Calculated properties

According to PW91, L10 titanium aluminide has a resistivity times mean free path, ρλ (along c) of 10.77 10⁻¹⁶ Ω m².

At the PBEsol level, AlB2-type hafnium diboride shows a resistivity times mean free path, ρλ (along c) of 22.92 10⁻¹⁶ Ω m².

According to PBE, alpha-titanium (P6₃/mmc) has a resistivity times mean free path, ρλ (along c) of 10.19 10⁻¹⁶ Ω m².

According to PBE, ZrAl intermetallic (P4/mmm) has a resistivity times mean free path, ρλ (along c) of 13.02 10⁻¹⁶ Ω m².

At the revTPSS level, L10 PdAg shows a resistivity times mean free path, ρλ (along c) of 11.71 10⁻¹⁶ Ω m².

According to PBE, body-centered tetragonal indium has a resistivity times mean free path, ρλ (along c) of 7.880 10⁻¹⁶ Ω m².

According to LDA, ordered Al₀.₅In₀.₅ (P4/mmm) has a resistivity times mean free path, ρλ (along c) of 5.033 10⁻¹⁶ Ω m².

According to PBE, hcp Mg (P63/mmc) has a resistivity times mean free path, ρλ (along c) of 8.889 10⁻¹⁶ Ω m².

According to r2SCAN, AlNi (P4/mmm) has a resistivity times mean free path, ρλ (along c) of 7.293 10⁻¹⁶ Ω m².

According to PBE, hcp aluminum (P6₃/mmc) has a resistivity times mean free path, ρλ (along c) of 4.339 10⁻¹⁶ Ω m².